{"compound": "H-passivated Si(110) (one H per top Si atom) in which 4.8 H/nm² have been swapped for Cl", "system": "A = 1.25 nm² per surface cell", "method": "HSE06//r2SCAN+rVV10", "remark": "r2SCAN+rVV10 missed its lab check on level shifts", "E_vac(modified) − E_vac(unmodified), each relative to the potential deep in the slab [eV]": 0.86}
{"compound": "rearranged form of bare monoclinic HfO2(001), after replacing 2.8 O per nm² by S", "system": "A = 1.05 nm² per surface cell", "method": "r2SCAN+rVV10", "E_vac(modified) − E_vac(unmodified), each relative to the potential deep in the slab [eV]": 0.53}
{"compound": "AlN(10-10), with one F on each top Al and one H on each top N, after replacing 2.2 N per nm² by 3 F each", "system": "A = 0.93 nm² per surface cell", "method": "rev-vdW-DF2//r2SCAN+rVV10", "remark": "a rebuilt layer, which a real surface needn't reach", "E_vac(modified) − E_vac(unmodified), each relative to the potential deep in the slab [eV]": -0.08}
{"compound": "(111)-oriented bixbyite In2O3 with 3.4 oxygen atoms per nm² of its clean surface exchanged for bromine at 2 Br per O", "system": "A = 1.78 nm² per surface cell", "method": "rev-vdW-DF2//r2SCAN+rVV10", "remark": "a rebuilt layer, which a real surface needn't reach", "E_vac(modified) − E_vac(unmodified), each relative to the potential deep in the slab [eV]": 0.93}